| Crystal | Case | Theory | Remark | Vertical ionization energy [eV] | Adiabatic ionization energy [eV] | Vertical electron affinity [eV] | Adiabatic electron affinity [eV] | Anion vertical detachment energy [eV] |
|---|---|---|---|---|---|---|---|---|
| gaseous PdO | name: palladium monoxide | CCSD(T)//ωB97X-D3(BJ) | not checked against measurements | 8.86 | 8.80 | 1.82 | 1.83 | 1.82 |